Calculated properties

orthorhombic SnCd2GeN4 (space group Pmn2_1, No. 31), (0 1 0)-oriented surface by the study of adsorption in HSE06 (starting from r2SCAN+rVV10's structures) => adsorption energy of O by HSE06 2.34 eV, adsorption energy of S by HSE06 -0.09 eV, adsorption energy of O less that of S by HSE06 2.43 eV
cubic BiTlS2 (space group Fd-3m, No. 227), (1 0 0)-oriented surface by the study of adsorption in HSE06 (starting from r2SCAN's structures) => adsorption energy of O by HSE06 2.14 eV, adsorption energy of S by HSE06 0.89 eV, adsorption energy of O less that of S by HSE06 1.25 eV
Sc2Ta3Hg2C4 (space group R-3m), (0001) surface by the study of adsorption in HSE06 (starting from r2SCAN's structures) => adsorption energy of O by HSE06 1.82 eV
tetragonal HfSc4N5 (space group I4/mmm, No. 139), (0 0 1)-oriented surface by the study of adsorption in HSE06 (starting from r2SCAN's structures) => adsorption energy of O by HSE06 0.02 eV